{"compound": "C4NV4W", "space_group": "R-3m, No. 166", "method": "DFT-r2SCAN", "average DOS within approximately ±0.2 eV of the Fermi level [states/eV per atom]": 0.501, "Voigt–Reuss–Hill shear modulus [GPa]": 204.4, "polycrystalline Young's modulus (Hill) [GPa]": 508.0, "C11 [GPa]": 615.0, "C12 [GPa]": 169.2, "C13 [GPa]": 202.9}
{"compound": "CoGaO6Sr", "space_group": "P312, No. 149", "system": "in the unit cell of SrIrGaO6", "method": "DFT-PBEsol", "average DOS within approximately ±0.2 eV of the Fermi level [states/eV per atom]": 0.709, "DOS spin polarization near EF [%]": -99.98, "maximum spin magnetic moment on a single atom [Bohr magnetons]": 1.354}
{"compound": "GaPd6W", "space_group": "P4/mmm, No. 123", "system": "+2% isotropic strain within the (100) plane", "method": "DFT-PBEsol", "average DOS within approximately ±0.2 eV of the Fermi level [states/eV per atom]": 0.691, "strain energy Es [meV atom⁻¹]": 8.842, "avg. in-plane stress (+ = tension) [GPa]": 4.856}
{"compound": "Sr2TaO4", "space_group": "I4/mmm", "method": "DFT-PBEsol", "average DOS within approximately ±0.2 eV of the Fermi level [states/eV per atom]": 0.347}
{"compound": "PdTe5", "space_group": "C2/m, No. 12", "system": "under biaxial strain of +2% in the (001) plane, other dimensions fixed", "method": "PBEsol+SOC", "average DOS within approximately ±0.2 eV of the Fermi level [states/eV per atom]": 0.184}
{"compound": "Sn2Y", "space_group": "I41/amd, No. 141", "method": "DFT (LDA)", "average DOS within approximately ±0.2 eV of the Fermi level [states/eV per atom]": 0.454}
{"compound": "In5SbAs4", "space_group": "I4/mmm", "method": "DFT-r2SCAN", "average DOS within approximately ±0.2 eV of the Fermi level [states/eV per atom]": 0.511}
{"compound": "CoNi4", "space_group": "I4/m, No. 87", "method": "BEEF-vdW", "average DOS within approximately ±0.2 eV of the Fermi level [states/eV per atom]": 1.320, "DOS spin polarization near EF [%]": -75.21, "maximum spin magnetic moment on a single atom [Bohr magnetons]": 1.717}
{"compound": "Si5GeC4", "space_group": "Imm2", "system": "+2% uniaxial strain along [100]", "method": "LAK", "average DOS within approximately ±0.2 eV of the Fermi level [states/eV per atom]": 0.072}
{"compound": "PbHg2Te3", "space_group": "P-3m1", "system": "at 2 GPa", "method": "PBEsol+D3(BJ)", "average DOS within approximately ±0.2 eV of the Fermi level [states/eV per atom]": 0.324}
{"compound": "Ga2NbTi2", "space_group": "P4/mbm, No. 127", "method": "HSEsol", "average DOS within approximately ±0.2 eV of the Fermi level [states/eV per atom]": 0.692}
{"compound": "AlC2Hf5", "space_group": "P-6m2, No. 187", "method": "DFT-PBEsol", "average DOS within approximately ±0.2 eV of the Fermi level [states/eV per atom]": 0.383}
{"compound": "ScTe2", "space_group": "Immm", "system": "+0.5% uniaxial strain along [010]", "method": "DFT (LDA)", "average DOS within approximately ±0.2 eV of the Fermi level [states/eV per atom]": 0.345}
{"compound": "MoNi2Ru3", "space_group": "Amm2, No. 38", "system": "[100] axis strained uniaxially by -1%", "method": "HISS", "remark": "doubtful: the k-mesh, or the interpolation on it, may be too coarse", "average DOS within approximately ±0.2 eV of the Fermi level [states/eV per atom]": 0.658}
{"compound": "Co6NiPd", "space_group": "Pmm2, No. 25", "method": "DFT-PBEsol", "average DOS within approximately ±0.2 eV of the Fermi level [states/eV per atom]": 0.968, "DOS spin polarization near EF [%]": -69.03, "maximum spin magnetic moment on a single atom [Bohr magnetons]": 1.677}
{"compound": "Cu7Zn", "space_group": "Fm-3m, No. 225", "method": "DFT-r2SCAN", "average DOS within approximately ±0.2 eV of the Fermi level [states/eV per atom]": 0.294}
{"compound": "S2Se4Sn2W", "space_group": "P3m1, No. 156", "system": "pressurized to 3 GPa", "method": "DFT-r2SCAN", "average DOS within approximately ±0.2 eV of the Fermi level [states/eV per atom]": 0.169}
{"compound": "A15 SbTi3", "system": "under biaxial strain of -2.4% in the (001) plane, other dimensions fixed", "method": "DFT-PBEsol", "average DOS within approximately ±0.2 eV of the Fermi level [states/eV per atom]": 1.575, "avg. in-plane stress (+ = tension) [GPa]": -8.522}
{"compound": "TaRu", "space_group": "P4/mmm", "system": "+1% biaxial strain in the (100) plane, other dimensions held", "method": "WC", "average DOS within approximately ±0.2 eV of the Fermi level [states/eV per atom]": 1.027, "mean Fermi velocity ⟨vF⟩ [10⁵ m/s]": 4.728}
{"compound": "Ru3Ga", "space_group": "Fm-3m", "method": "DFT-r2SCAN", "average DOS within approximately ±0.2 eV of the Fermi level [states/eV per atom]": 0.907, "mean Fermi velocity ⟨vF⟩ [10⁵ m/s]": 2.583, "DOS spin polarization near EF [%]": 38.72, "maximum spin magnetic moment on a single atom [Bohr magnetons]": 1.698}
{"compound": "D019 InTi3", "system": "-0.5% isotropic strain within the (0001) plane", "method": "DFT (LDA)", "average DOS within approximately ±0.2 eV of the Fermi level [states/eV per atom]": 1.048}
{"compound": "SnTi5", "space_group": "Cmmm, No. 65", "method": "DFT (LDA)", "remark": "doubtful: the average over energy may be far from the value at the Fermi level itself, and can even change the other way", "average DOS within approximately ±0.2 eV of the Fermi level [states/eV per atom]": 1.264}
{"compound": "Al3CoNi", "space_group": "Imm2, No. 44", "system": "+0.5% isotropic strain within the (100) plane", "method": "DFT-r2SCAN", "average DOS within approximately ±0.2 eV of the Fermi level [states/eV per atom]": 0.587, "strain energy Es [meV atom⁻¹]": 0.516, "avg. in-plane stress (+ = tension) [GPa]": 1.416}
{"compound": "GeSeU", "space_group": "I4/mmm, No. 139", "system": "[001] axis strained uniaxially by +1%", "method": "DFT-r2SCAN", "average DOS within approximately ±0.2 eV of the Fermi level [states/eV per atom]": 1.363, "DOS spin polarization near EF [%]": 86.40, "maximum spin magnetic moment on a single atom [Bohr magnetons]": 2.074, "experiment": "unstrained GeSeU (UGeTe type, I4/mmm): ordered moment 0.3 μB (for U)"}